amorphous InGaZnO4 of low density (5.53 g/cm³), Ga atom (bonded to 5 O; 2.78 Å from the defect) at interstitial H (charge -1; as a hydroxyl; nearest metals Ga at 2.2 Å, Zn at 2.4 Å, In at 2.7 Å, Ga at 2.8 Å and Zn at 2.9 Å) | DFT-r2SCAN (remark: not checked against measurements; a learned potential made the glass; metals trap two of the electrons, and in HSE06 such forms are almost never as stable as charge +1; includes a lasting rearrangement of the glass; without the cell's charged background, about 0.2 eV higher per unit of positive charge; with the core hole its sign may differ) | initial-state Ga 1s core-level binding energy shift relative to the Ga average in the defect-free film: -0.53 eV | Ga 1s binding energy shift in the initial-state approximation, relative to the same atom without the defect: -0.17 eV